| formula | space group | case | functional | remark | ¹⁷⁷Hf Fermi contact hyperfine interaction [MHz] | axial hyperfine constant b of hafnium-177 with A∥ = a + 2b [MHz] |
|---|---|---|---|---|---|---|
| monoclinic HfO2 | P21/c | Sc on Hf's site, charge 0, spin 1/2, about C1 symmetry, nucleus: Hf with 7 O at 2.04 to 2.23 Å, 2.23 Å from the atom with the most spin | PBEsol on HSE06 geometries | a lower, rearranged state exists; the isotropic part lacks core polarization | -10.8 | -0.36 |